Computed values

Crystal	Functional	Valence band step from the substrate to the film [eV]	Conduction band step from the substrate to the film [eV]
InP (110)/ZnSnAs2 (110)	r2SCAN+rVV10 with HSE06 band edges	-0.516	0.222
Si (110)/YScO3 (100)	r2SCAN+rVV10 with HSE06 band edges	4.31	-0.874
AgInS2 (110)/Bi2S3 (100)	r2SCAN+rVV10 with HSE06 band edges	0.540	0.368
P63mc GaN(11-20) on R-3m Ba3V2O8(0001)	r2SCAN+rVV10 with HSE06 band edges	2.14	-0.00529
MgS (100)/SrWO4 (001)	r2SCAN+rVV10 with HSE06 band edges	2.69	0.571
CdF2 (111)/AlP (111)B, coincidence cell 3	r2SCAN+rVV10 with HSE06 band edges	-4.29	-1.33
Y2O3 (110)/c-BN (110)	r2SCAN+rVV10 with HSE06 band edges	-1.24	-1.36
cubic ZnS (110)/Cu3TaS4 (110)	r2SCAN+rVV10 with HSE06 band edges	-0.873	-0.316
MoSe2 (0001)/NiPS3 (001)	r2SCAN+rVV10 with HSE06 band edges	1.49	-0.104
P-3m1 MgI2(0001) on Pmn21 Cu3AsS4(010)	r2SCAN+rVV10 with HSE06 band edges	-1.21	1.96
P-3m1 MgBr2(0001) on I4/mmm Cs2HgO2(001), fit 2	r2SCAN+rVV10 with HSE06 band edges	-4.21	-2.16
F-43m SiC(110) on F-43m BP(110)	r2SCAN+rVV10 with HSE06 band edges	-1.66	-1.39
MgO (100)/MgGeP2 (001), coincidence cell 2	r2SCAN+rVV10 with HSE06 band edges	-1.05	3.56
MgF2 (100)/ZnSb2O6 (100)	r2SCAN+rVV10 with HSE06 band edges	-2.21	4.61
BaSe (100)/MnF2 (110)	r2SCAN+rVV10 with HSE06 band edges	1.58	-0.573
SrCl2 (111)/YCuS2 (100)	r2SCAN+rVV10 with HSE06 band edges	-2.35	1.64
BeO (0001)B/LaGaO3 (110), coincidence cell 2	r2SCAN+rVV10 with HSE06 band edges	0.760	4.85
F-43m ZnS(100) on Cmce Bi2TeO6(010)	r2SCAN+rVV10 with HSE06 band edges	1.72	2.15
P-3m1 MgCl2(0001) on R-3m Sr2NI(0001)	r2SCAN+rVV10 with HSE06 band edges	-2.89	1.32
Fm-3m CaSe(100) on Fm-3m SrS(100)	r2SCAN+rVV10 with HSE06 band edges	0.807	0.237
R-3m CdCl2(0001) on Ibam SiS2(110)	r2SCAN+rVV10 with HSE06 band edges	-1.90	-0.912
BaTe (100)/SrZn2P2 (0001)	r2SCAN+rVV10 with HSE06 band edges	-0.522	0.0761
F-43m ZnS(110) on C2/m Al2O3(100), fit 2	r2SCAN+rVV10 with HSE06 band edges	1.27	-1.96
P42/nmc HfO2(001) on Fm-3m CaS(100)	r2SCAN+rVV10 with HSE06 band edges	-2.99	-0.0817